Computed values

Task: estimate the HSE06 on r²SCAN geometries result for an In atom (neighbours O at 2.08, 2.13 and 2.15 Å; H at 2.19 Å; nearest metal Zn at 3.00 Å; 1.81 Å from the defect) with the most spin in its sphere at an O vacancy holding one H (charge 0; as H on metal; the missing O was bonded to 1 In, 1 Ga and 1 Zn; nearest metals In at 1.8 Å, Zn at 2.0 Å, Ga at 2.3 Å, In at 3.7 Å and Zn at 4.1 Å) in InGaZnO4 (amorphous, low density, 4.75 g/cm³) (remark: a learned potential made the glass; this form is never the stable one in HSE06).
Answer: s contribution to the local spin moment in the PAW sphere 0.163 electrons, l = 1 projected spin population in the atom's PAW augmentation sphere 0.068 electrons and d-orbital spin population in the atom's PAW sphere 0.004 electrons